Computed values

Calculations on B3 AlP with DFT (PBEsol) yield a ΔE$_{f}$ of -0.57 eV atom⁻¹. Experiment gives it a formation enthalpy of -39.8 kcal/mol (298 K). Calculations on tetragonal S$_{2}$SeTeZn$_{4}$ [P$\bar{4}$m2, #115] (2:2 superlattice) with PET-OMAD-S+D3(BJ) (machine-learned potential) yield a ΔE$_{f}$ of -0.63 eV atom⁻¹.